Calculated properties

barium yttrium iron oxide BaYFeO4 (Pnma, orthorhombic)
functional: r²SCAN+U
highest phonon frequency ω_max: 710 1/cm
maximum ω_LO(Γ): 710 1/cm
DOS-weighted average phonon frequency ω_av: 295 1/cm
T_D derived from the average phonon frequency: 566 K
largest phonon band gap: 47 1/cm
zero-point energy (ZPE): 54.9 meV per atom